First-principles data

cubic perovskite SrTiO3, rhenium at the strontium position (ReSr); DD-RSH-CAM (remark: a further charge may be stable); highest stable charge: 5 e; lowest stable charge: 0.00 e